The (100) facet of orthorhombic Ga2Mg4Sr (Cmmm, #65) (6.8 Å thick film) was studied in r2SCAN, where its work function equals 3.58 eV. The (11-20) facet of hexagonal GaSc4C2Sb (P-6m2, #187) (5.0 Å thick film) was studied in PBEsol, where its work function equals 3.54 eV. The (010) surface of Mg4La2PtAg (Amm2) (11.0 Å film) was studied in HISS, where its work function equals 3.21 eV. The (101) facet of tetragonal CuRu2Ti3 (P4/mmm, #123) (8.7 Å thick film) was studied in r2SCAN, where its work function equals 3.57 eV.